First-principles data

At the r2SCAN level, O substituting for C in Ti5C2N3 in C2/m (1 in 6) shows a substitutional energy of -3.6 eV.
At the PBEsol level, substitutional In on the Mg site (In<sub>Mg</sub>) in Mg<sub>2</sub>Ag in No. 139 (1 in every 18 substituted) (remark: doubtful) shows a substitutional energy of 0.1 eV.
At the PBE level, substitutional Ga on the Si site (Ga<sub>Si</sub>) in WSiC<sub>2</sub> in No. 186 (1 in every 8 substituted) (remark: doubtful: it includes the strain energy of another functional's geometry) shows a substitutional energy of 1.1 eV.
According to PBE+D3(BJ), substitutional Ta on the Mo site (Ta<sub>Mo</sub>) (site 3 of 4) in Mo<sub>4</sub>S<sub>5</sub>Se<sub>3</sub> in No. 156 (1 in every 12 substituted) has a substitutional energy of -0.7 eV.
According to PBE, substitutional P on the Se site (P<sub>Se</sub>) in WSSe in No. 187 (1 in every 8 substituted) (remark: doubtful: it includes the strain energy of another functional's geometry) has a substitutional energy of 1.3 eV.
At the AM05 level, substitutional K on the Ba site (K<sub>Ba</sub>) (9-fold site) in Ba<sub>4</sub>Ti<sub>2</sub>PtO<sub>10</sub> in No. 64 (1 in every 8 substituted) (remark: doubtful: it includes the strain energy of another functional's geometry) shows a substitutional energy of 3.4 eV.
According to r2SCAN, substitutional Cr on the Mn site (Cr<sub>Mn</sub>) in rutile-type manganese(II) fluoride (1 in every 8 substituted) (remark: doubtful) has a substitutional energy of 0.8 eV.
At the PBE level, substitutional Mo on the W site (Mo<sub>W</sub>) in IrWO<sub>5</sub> in No. 38 (1 in every 4 substituted) shows a substitutional energy of 0.6 eV.
At the PBE level, substitutional Co on the Pt site (Co<sub>Pt</sub>) in MgAgAs-type TiPtGe (1 in every 8 substituted) shows a substitutional energy of 1.0 eV.
At the LDA level, substitutional Zn on the Sb site (Zn<sub>Sb</sub>) in BiSbTe<sub>3</sub> in No. 160 (1 in every 7 substituted) (remark: doubtful: it includes the strain energy of another functional's geometry) shows a substitutional energy of 0.5 eV.
At the LDA level, Au substituting for Ni in NiCoSi4 in R-3m (1 in 4) (remark: doubtful: it includes the strain energy of another functional's geometry) shows a substitutional energy of 2.4 eV.
At the LDA level, N substituting for O (site 2 of 4) in HfZrTi2O8 in Cmm2 (1 in 16) shows a substitutional energy of 5.6 eV.
According to PBE+D3(BJ), substitutional Te on the Br site (Te<sub>Br</sub>) (8-fold site) in LuScO<sub>2</sub>Br<sub>2</sub> in No. 99 (1 in every 8 substituted) has a substitutional energy of 2.7 eV.
According to PBE, substitutional C on the N site (C<sub>N</sub>) (next to 4 Si) in GeSi<sub>5</sub>N<sub>8</sub> in No. 166 (1 in every 16 substituted) (remark: doubtful: it includes the strain energy of another functional's geometry) has a substitutional energy of 3.5 eV.
At the PET-OMat-S (machine-learned potential) level, V substituting for Hf in HfTiS4 in Cmmm (1 in 4) shows a substitutional energy of 2.4 eV.
At the PBEsol level, substitutional Al on the Si site (Al<sub>Si</sub>) (next to 4 Pd, 4 Si and 3 Ti) in TiPdSi<sub>2</sub> in No. 31 (1 in every 16 substituted) shows a substitutional energy of -0.5 eV.
According to PBEsol, substitutional Si on the P site (Si<sub>P</sub>) in B<sub>3</sub>N<sub>2</sub>P in No. 156 (1 in every 4 substituted) has a substitutional energy of 1.1 eV.
At the r2SCAN+rVV10 level, substitutional N on the O site (N<sub>O</sub>) in sodium sulfate-V (1 in every 16 substituted) (remark: doubtful: it includes the strain energy of another functional's geometry) shows a substitutional energy of 5.0 eV.
According to r2SCAN+rVV10, substitutional Ta on the Hf site (Ta<sub>Hf</sub>) in HfTiTe<sub>4</sub> in No. 164 (1 in every 4 substituted) has a substitutional energy of 1.8 eV.
At the r2SCAN level, substitutional Pb on the Ga site (Pb<sub>Ga</sub>) in K<sub>2</sub>NaGaAs<sub>2</sub> in No. 15 (1 in every 4 substituted) shows a substitutional energy of 1.3 eV.
At the rev-vdW-DF2 level, substitutional Al on the Ga site (Al<sub>Ga</sub>) in InGaAs<sub>2</sub> in No. 156 (-1.5% (0001) epitaxial strain, dopant fraction 1/9) (remark: doubtful: it includes the strain energy of another functional's geometry) shows a substitutional energy of -0.4 eV.
At the LDA level, substitutional B on the C site (B<sub>C</sub>) (site 2 of 3) in SiGe<sub>5</sub>C<sub>6</sub> in No. 157 (1 in every 18 substituted) (remark: doubtful: it includes the strain energy of another functional's geometry) shows a substitutional energy of 0.8 eV.
According to r2SCAN, substitutional Cl on the N site (Cl<sub>N</sub>) (site 3 of 3) in Zr<sub>6</sub>CN<sub>3</sub> in No. 146 (1 in every 12 substituted) has a substitutional energy of 2.2 eV.
At the PBEsol level, substitutional C on the N site (C<sub>N</sub>) (site 1 of 2) in β-dichromium nitride in No. 162 (1 in every 9 substituted) shows a substitutional energy of 1.2 eV.